First-principles data

an O vacancy with added NH near the interface of monoclinic HfO2(001) on amorphous SiO2, 2.0 Å into the amorphous SiO2 from interface 1; r2SCAN (remark: one site in one model; a nearby site is lower; a lower state of another sort isn't counted; not checked against measurements); binding energy (positive if bound) relative to a free NH radical (charge 0 before and after) 6.59 eV; binding energy (positive if bound) relative to a free NH radical (Fermi level at the CBM of monoclinic HfO2) 6.59 eV